Simulation summary

GaSe<sub>2</sub> (gallium selenide) (#1) / HSE06 (remark: doubtful) / hole mass (harmonic mean over directions) 0.666 m_e
wolframite-type InVO4 (P2/c), +1.6% biaxial strain in the (001) plane / HLE17 / hole mass (harmonic mean over directions) 1.512 m_e
C<sub>4</sub>H<sub>5</sub>NO<sub>3</sub> (#19) / r²SCAN+rVV10 (remark: doubtful) / hole mass (harmonic mean over directions) 6.346 m_e
Si₈H₁₉AlCl₂N₂ (P2₁, monoclinic) / HSE06+D3 (remark: doubtful) / hole mass (harmonic mean over directions) 2.759 m_e
Rb<sub>2</sub>Cu<sub>2</sub>STe (#38) / r2SCAN (remark: doubtful) / hole mass (harmonic mean over directions) 0.604 m_e
B5P2AsSb2 (Imm2) / HLE17 / hole mass (harmonic mean over directions) 0.265 m_e
Ba<sub>4</sub>PbO<sub>5</sub> (barium lead oxide) (#79), same cell size and shape as Sr<sub>4</sub>PbO<sub>5</sub> / r2SCAN (remark: doubtful) / hole mass (harmonic mean over directions) 1.064 m_e
KLiCrO<sub>4</sub> (potassium lithium chromium oxide) (#82), under biaxial strain of +2% in the (001) plane, other dimensions fixed / vdW-DF-C09 (remark: doubtful) / hole mass (harmonic mean over directions) 6.055 m_e
C<sub>18</sub>H<sub>4</sub>I<sub>4</sub>N<sub>4</sub>S<sub>4</sub> (#2), at 2 GPa / LDA / hole mass (harmonic mean over directions) 2.603 m_e
LiCdBN<sub>2</sub> (#119), same cell size and shape as LiMgBN<sub>2</sub> / TASK / hole mass (harmonic mean over directions) 0.842 m_e
MgZnMo2O8 (P2), +1.5% shear strain between [010] and [001] / AM05 (remark: doubtful: the differences between the cells may be largely numerical noise or rounding) / hole mass (harmonic mean over directions) 2.233 m_e
In2AlPAs2 (Pm), +2% uniaxial strain along [001], other dimensions held / PBEsol (remark: doubtful: the gap is so narrow that the bands may be inverted) / hole mass (harmonic mean over directions) 0.063 m_e
CaGaAsO (#186) / r²SCAN+D4 / hole mass (harmonic mean over directions) 0.238 m_e
AgNCO (#160) / LDA / hole mass (harmonic mean over directions) 1.090 m_e
fergusonite LuNbO<sub>4</sub> (#15) / r²SCAN+SOC / hole mass (harmonic mean over directions) 1.916 m_e
AlSbSSe3 (P1) / TASK (remark: doubtful) / hole mass (harmonic mean over directions) 1.473 m_e
γ-SeO<sub>2</sub> (#26), (001) biaxial strain, ε = -3% / r²SCAN+D3(BJ) / hole mass (harmonic mean over directions) 2.359 m_e / energy relative to the unstrained cell 8.932 meV/atom / mean in-plane stress, positive in tension -3.337 GPa
Li<sub>2</sub>CN<sub>2</sub> (#139) / PBEsol / hole mass (harmonic mean over directions) 1.107 m_e
CsRbCdFeH<sub>6</sub> (#156), same cell size and shape as CsRbMgFeH<sub>6</sub> / N12-SX (remark: doubtful) / hole mass (harmonic mean over directions) 7.490 m_e
AgFeBr<sub>2</sub>I<sub>2</sub> (#5) / r2SCAN (remark: doubtful) / hole mass (harmonic mean over directions) 1.205 m_e
Y3InTe6 (R3m) / rev-vdW-DF2 (remark: doubtful: the gap is so narrow that the bands may be inverted) / hole mass (harmonic mean over directions) 0.477 m_e
C10H2Br2O2S2 (C2/c) / rVV10 / hole mass (harmonic mean over directions) 1.726 m_e
ScSb3Se4Te2, sheet, +2% uniaxial strain in its plane, at right angles to a shortest lattice vector / LDA / hole mass (harmonic mean over directions) 0.606 m_e
SiF<sub>4</sub> (#15) / mBEEF (remark: doubtful) / hole mass (harmonic mean over directions) 7.507 m_e